First-principles data

1. the reaction Al(CH3CH(CH2)CH3)(Cp)* → Al(Cp)* + CH3CH(CH2)CH3* on Al-terminated NiAl(100): harmonic transition-state theory on RPBE//rev-vdW-DF2 (remark: an adsorbate's ring lies on the surface, and has nearly left its metal) log10(kf/s⁻¹) at 200 °C 3.4, log10(kf/s⁻¹) at 300 °C 5.0, log10(kf/s⁻¹) at 400 °C 6.1, log10 of the site-normalized backward rate constant in s⁻¹ at unit coverages, 300 °C 3.4
2. wurtzite AlN, chromium-for-aluminum substitution (CrAl), neutral charge state, spin moment 3 μB, orientationally averaged: HSE06 (partly with r²SCAN force constants) + T-matrix and Boltzmann transport (remark: the same calculation in r2SCAN missed its lab check; leaves out scattering by the defect's spin or reorientation; from a small supercell, whose images affect the defect strongly; the force constants are rough) defect density threshold for 10% suppression of κph at T = 300 K 3.5e+18 per cm³, defect density threshold for 50% suppression of κph at T = 300 K 6e+19 per cm³
3. splitting of surface-bound SiH₂CH₃ into surface-bound SiHCH₃ and one hydrogen adatom on the silicon/titanium-terminated (131) face of C54 TiSi₂ (a-axis shortest, c-axis longest): r²SCAN+rVV10//rev-vdW-DF2 (remark: not checked against measurements) reaction energy at infinite separation of the adsorbed species -0.07 eV
4. cubic Y2O3 [Ia-3], interstitial H next to interstitial H, charge +1, spin 1/2, about C1 symmetry, nucleus: O with 4 Y at 2.26 to 2.33 Å and 1 H at 2.40 Å, 2.4 Å from the atom with the most spin: DD-PBE0 on HSE06 geometries (remark: this charge is never the stable one) ¹⁷O isotropic hyperfine coupling constant -18.3 MHz, ¹⁷O anisotropic HFCC A_aniso (A∥ = A_iso + 2A_aniso) -11.8 MHz, ¹⁷O CQ -1.26 MHz, integrated spin magnetization in the atom's Voronoi volume 0.067 electrons
5. alpha-Al₂O₃ [R3̄c, rhombohedral], tantalum-for-aluminum substitution (TaAl), net spin moment: 1 μB for charge -3, 0 μB for charge -4, metastable defect configuration for charge -4: HSE06 hybrid DFT (remark: one charge is never the lowest (negative U)) (3−/4−) defect level above the top of the valence band 8.11 eV, (3−/4−) defect level below the bottom of the conduction band 0.01 eV
6. beta-Ga2O3 [C2/m], Li on Ga's site next to interstitial H, charge 0, spin 1/2, on the Ga site with 4 O at a mean 1.84 Å, about C1 symmetry, nucleus: Ga with 4 O at 1.82 to 1.89 Å, 1.89 Å from the atom with the most spin: r²SCAN on HSE06 geometries integrated spin magnetization in the atom's Voronoi volume -0.006 electrons
7. an O vacancy near the interface of amorphous HfO2 on amorphous SiO2 (model 2), 0.6 Å into the amorphous SiO2 from interface 1, total charge 0, reaction: the O vacancy + H2 → 2 H on its cations: HSE06 hybrid DFT (remark: one path at one site in one model; the bonds that change differ from those named; not checked against measurements) relative energy of the initial state (zero: separated neutral site and H₂ gas molecule) 0.40 eV, relative energy of the transition state (zero: separated neutral site and H₂ gas molecule) 2.60 eV, formation energy of the final state from the neutral site and gas-phase H₂ 0.03 eV
8. monoclinic P21/c HfO₂ co-doped with Sc (3.12%) and V (3.12%) on the cation sublattice, fully relaxed, single Hf₃₀ScVO₆₄ SQS: DFT (PBEsol) orientationally averaged static dielectric constant, clamped cell 19.8, ε_min^S (static, smallest principal value) 15.6, middle principal static relative permittivity at fixed strain 20.7, highest principal static relative permittivity at constant strain 22.9